Computed values

compound & system & theory & remark & segregation energy from the same sort of site in bulk NiSi (negative if bound) (most stable site) [eV] \\
\hline
copper substituted for nickel at the (011) twin boundary in MnP-structured NiSi & 1.51 solute atoms per nm² & DFT-r2SCAN & not checked against measurements & -0.30 \\